GaAlTeSe [P6_3mc, No. 186]
functional: r2SCAN+rVV10
E_f: -0.6 eV atom⁻¹